DFT results

Mg-Sc-Au-Cu compound MgScAuCu (#216)
functional: MACE-MPA-0 (machine-learned potential)
longitudinal speed of sound in a polycrystal: 3.897 km/s
transverse speed of sound in a polycrystal: 2.065 km/s
elastic Debye temperature: 263.3 K

CuF3 (copper fluoride) (#12), -2.4% biaxial strain in the (001) plane, other dimensions held
functional: PET-OMat-S+D3(BJ) (machine-learned potential)
energy relative to the unstrained cell: 6.341 meV/atom
mean in-plane stress, positive in tension: -3.488 GPa

Ti-Ag-In-Sn compound TiAgInSn (#47), on the lattice of ZrAgInSn
functional: HSE06
density of states within about 0.2 eV of the Fermi level: 0.411 states/eV per atom
mean Fermi velocity: 5.566 10⁵ m/s

ordered Mg0.25Zn0.75GeAs2 (#1)
functional: r2SCAN+rVV10
hole mass (harmonic mean over directions): 0.143 m_e

ordered HfSi0.5Ge0.5O4 (#21)
functional: GGA-PBEsol
volume: 11.8 Å³/atom

Sc-Zn-Co-Ga compound ScZnCoGa (#216)
functional: vdW-DF3-opt1
remark: without LO-TO splitting
top optical phonon: 274 cm-1

TiPt5P (P4/mmm)
functional: HSE06
volume: 15.0 Å³/atom

BeS (beryllium sulfide) (#136), +3% biaxial strain in the (001) plane
functional: r²SCAN
volume: 15.8 Å³/atom